{"compound": "Si₂CGe (010)", "space_group": "Cm", "system": "film 6.6 angstroms in thickness", "method": "r2SCAN", "theoretical electronic band gap [eV]": 0.48}
{"compound": "Ag₂Cu₃Al₈ (110)", "space_group": "Cmmm", "system": "film 20.5 angstroms in thickness", "method": "HSE06", "theoretical electronic band gap [eV]": 0.00}
{"compound": "LaRu₂NiGa₄ (101̄0)", "space_group": "R3̄m", "system": "film 4.8 angstroms in thickness", "method": "r2SCAN", "theoretical electronic band gap [eV]": 0.00}
{"compound": "Sr₆AlSb₂ (101̄0)", "space_group": "P6̄2m", "system": "film 7.5 angstroms in thickness", "method": "r2SCAN", "theoretical electronic band gap [eV]": 0.00}